DFT results

We ran r2SCAN+rVV10 on TmDy2Rb3Te6 (C2/m, #12) (remark: 4f levels left out) and found that its calculated smallest direct band-gap energy E_g,dir is 2.23 eV.
We ran HSE06 on CrZnN2 (Pna21, #33) and found that its calculated smallest direct band-gap energy E_g,dir is 0.55 eV.